formula	system	functional	remark	energy of the activated complex relative to the reactant in the gas phase [eV]
N2H4* → 2 NH2* on Cl-precovered Mo(321) (7.2 Cl/nm²)	cell cross-section 1.11 nm^2	r2SCAN+rVV10//rev-vdW-DF2	the same calculation in rev-vdW-DF2 missed its lab check on clean surfaces' barriers; any barrier to entering the layer is left out	-1.30